Crystal & Space group & Theory & Computed direct gap Eg^dir [eV] & Computed Eg^SOC [eV] \\
\hline
KBa4GaAs2Te3 & P21/c & HSE06 & 1.96 & 1.82 \\